DFT results

compound; symmetry; case; functional; result
Ti-Cr-Co compound TiCrCo₂; P4/mmm; neutral Cr antisite on the Ti site, 32-atom supercell, referenced to the pure elements; DFT (PBEsol); ΔE_f 1.66 eV
YRh3Cu2; P6/mmm; neutral Y vacancy, 36-atom cell; DFT (r2SCAN); DOS within ~0.4 eV of E_F 0.974 states/eV per atom